First-principles data

a-In–Ga–Zn–O with cation ratio In:Ga:Zn = 5:1:6, O atom (bonded to 2 In, 1 Ga and 1 Zn; 2.55 Å from the defect) at an O vacancy (charge +2; the missing O was bonded to 3 In and 1 Zn; nearest metals In at 2.4 Å, In at 2.5 Å, Zn at 2.7 Å, In at 2.9 Å and Zn at 3.1 Å) | LAK on r2SCAN geometries (remark: such values missed their lab check; a learned potential made the glass) | quadrupole coupling C_Q of ¹⁷O -2.29 MHz
a-InGaZnO4 at a low density of 5.53 g/cm³, O atom (bonded to 1 In, 1 Ga and 1 Zn at 1.91 to 2.06 Å), undefected host, quenched structure no. 1 | r2SCAN (remark: such values missed their lab check; a learned potential made the glass) | quadrupole coupling C_Q of ¹⁷O 3.29 MHz | field-gradient asymmetry η 0.37
a-In–Ga–Zn–O with cation ratio In:Ga:Zn = 1:3:6, O atom (bonded to 1 Ga and 2 Zn; 3.05 Å from the defect) at an O vacancy (charge +2; the missing O was bonded to 1 Ga and 2 Zn; nearest metals Zn at 1.9 Å, Ga at 2.4 Å, Zn at 2.5 Å, Ga at 2.8 Å and Zn at 3.6 Å) | HSE06 on r2SCAN geometries (remark: such values missed their lab check; a learned potential made the glass) | quadrupole coupling C_Q of ¹⁷O -6.07 MHz
amorphous In-Ga-Zn oxide (In:Ga:Zn = 1:3:2), O atom (bonded to 3 Ga; 3.72 Å from the defect) at an O vacancy (charge 0; the missing O was bonded to 1 In and 2 Ga; nearest metals Ga at 1.5 Å, Ga at 1.6 Å, In at 2.7 Å, Zn at 3.3 Å and In at 3.5 Å) | HSE06 on r2SCAN geometries (remark: such values missed their lab check; a learned potential made the glass) | quadrupole coupling C_Q of ¹⁷O 5.39 MHz
a-In–Ga–Zn–O with cation ratio In:Ga:Zn = 4:2:3, O atom (bonded to 2 In and 2 Zn; 3.04 Å from the defect) at an O vacancy holding one H (charge +1; as H on metal; the missing O was bonded to 3 In and 1 Zn; nearest metals In at 2.1 Å, In at 2.3 Å, Zn at 2.4 Å, In at 2.7 Å and Zn at 3.1 Å) | LAK on r2SCAN geometries (remark: such values missed their lab check; a learned potential made the glass) | quadrupole coupling C_Q of ¹⁷O 2.29 MHz
amorphous In-Ga-Zn oxide (In:Ga:Zn = 4:1:1), O atom (bonded to 2 In, 1 Ga and 1 Zn at 1.83 to 2.27 Å), defect-free, quenched sample 1 | LAK on r2SCAN geometries (remark: such values missed their lab check; a learned potential made the glass; the sign means little, as η is near 1) | quadrupole coupling C_Q of ¹⁷O -2.73 MHz
amorphous In-Ga oxide (In:Ga = 1:2), O atom (bonded to 2 In and 2 Ga at 1.98 to 2.34 Å), defect-free, quenched sample 2 | LAK on r2SCAN geometries (remark: such values missed their lab check; a learned potential made the glass) | quadrupole coupling C_Q of ¹⁷O -3.20 MHz
a-In–Ga–Zn–O with cation ratio In:Ga:Zn = 3:1:2, O atom (bonded to 1 In, 1 Ga and 1 Zn; 2.72 Å from the defect) at an O vacancy holding one H (charge -1; as H on metal; the missing O was bonded to 3 In and 1 Zn; nearest metals In at 1.7 Å, In at 2.1 Å, In at 2.5 Å, In at 2.7 Å and Zn at 3.7 Å) | r2SCAN (remark: such values missed their lab check; a learned potential made the glass; it may ionize in a larger cell; metals trap two of the electrons, and in HSE06 such forms are almost never as stable as charge +1) | quadrupole coupling C_Q of ¹⁷O 5.53 MHz | field-gradient asymmetry η 0.72
a-In–Ga–Zn–O with cation ratio In:Ga:Zn = 1:1:4, O atom (bonded to 1 In, 1 Ga and 1 Zn at 1.82 to 2.08 Å), undefected host, quenched structure no. 4 | LAK on r2SCAN geometries (remark: such values missed their lab check; a learned potential made the glass) | quadrupole coupling C_Q of ¹⁷O 4.75 MHz
a-In–Ga–Zn–O with cation ratio In:Ga:Zn = 1:1:2, O atom (bonded to 2 In and 1 Zn; to 3 In and 1 Zn without the defect; 2.30 Å from the defect) at an O vacancy (charge +2; the missing O was bonded to 2 In and 2 Zn; nearest metals Zn at 2.0 Å, In at 2.4 Å, In at 2.4 Å, Zn at 3.0 Å and Ga at 3.4 Å) | HSE06 on r2SCAN geometries (remark: such values missed their lab check; a learned potential made the glass; includes a lasting rearrangement of the glass) | quadrupole coupling C_Q of ¹⁷O 6.50 MHz
a-In–Ga–Zn–O with cation ratio In:Ga:Zn = 2:1:1, O atom (bonded to 2 In and 2 Zn at 1.92 to 2.17 Å), undefected host, quenched structure no. 3 | HSE06 on r2SCAN geometries (remark: such values missed their lab check; a learned potential made the glass) | quadrupole coupling C_Q of ¹⁷O -0.73 MHz
amorphous In-Ga oxide (In:Ga = 3:1), O atom (bonded to 4 In; 2.97 Å from the defect) at an O vacancy holding one H (charge +1; as H on metal; the missing O was bonded to 2 In and 2 Ga; nearest metals Ga at 2.0 Å, In at 2.1 Å, Ga at 2.3 Å, In at 2.7 Å and Ga at 3.3 Å) | r2SCAN (remark: such values missed their lab check; a learned potential made the glass) | quadrupole coupling C_Q of ¹⁷O -1.39 MHz | field-gradient asymmetry η 0.89